- rubidium potassium bismuth oxide (RbKBi2O4) (No. 5), (100) surface plane, 6.5 Å thick film: HISS+SOC VBM depth below vacuum 5.68 eV